[rigid-ion Morse (force field)] MgZr₂O₅ in #63: lowest optical phonon at the zone centre (negative if imaginary) = 64.50 cm⁻¹
[MACE-MPA-0 (machine-learned potential)] AlRe₃ in #166: lowest optical phonon at the zone centre (negative if imaginary) = -39.42 cm⁻¹
[DFT-LDA] Ge₃C₂ in #44, P = 8 GPa: volume = 12.9 Å³ per atom
[PET-OMAD-S (machine-learned potential)] Pb₂SnTiO₆ in #160, (0001) biaxial strain, ε = +1%: energy relative to the unstrained cell = 2.356 meV/atom, mean in-plane stress, positive in tension = 2.840 GPa
[DFT (PBE)] LaPt₂Si in #166: density of states within about 0.2 eV of the Fermi level = 0.436 states/eV per atom, mean Fermi velocity = 6.313 10⁵ m/s
[DFT (PBE)] LaPdRuSn₂ in #119, +0.8% uniaxial deformation along [001]: mean transverse strain = -0.343 %
[PET-OMAD-S (machine-learned potential)] LaAgO₂ in #166, -1% uniaxial deformation along [0001] (remark: without LO-TO splitting): highest zone-center phonon frequency = 564 cm⁻¹
[PBE+D3(BJ)] WTaO₄ in #187: calculated band gap = 0.00 eV
[r2SCAN meta-GGA] FeZnTe₂ in #115: net magnetic moment = 0.00 μB per atom
[PET-OMat-S (machine-learned potential)] IrRhAl₂ in #123, (001) biaxial strain, ε = -1%: lowest optical phonon at the zone centre (negative if imaginary) = 118.8 cm⁻¹
[DFT-LDA] CsLaTi₂Te₆ in #187: density of states within about 0.2 eV of the Fermi level = 0.522 states/eV per atom
[r2SCAN meta-GGA] RuZr₂NbN₄ in #65 (remark: doubtful: it includes the strain energy of another functional's geometry): formation energy = -1.10 eV per atom
[PET-OMat-S (machine-learned potential)] ordered Ba₀.₅Sr₀.₅ZrO₃ in #225: energy relative to the Amm2 order = 3.365 meV/atom
[PET-OMAD-S (machine-learned potential)] ordered MgZr₀.₅Ti₀.₅S₃ in #146, -2% uniaxial deformation along [112̄0]: lowest optical phonon at the zone centre (negative if imaginary) = 92.32 cm⁻¹
[SCAN] ordered In₀.₇₅Ga₀.₂₅Te₀.₃₇₅Se₀.₆₂₅ in #6 (remark: doubtful: it includes the strain energy of another functional's geometry): formation energy = -0.51 eV per atom
[PBE+U] TiO₂ in #227, (001) biaxial strain, ε = +2.4%: mean electron effective mass = 1.19 electron masses [measured: unstrained TiO2 (anatase, I41/amd): electron mass 1 m_e (single crystal)]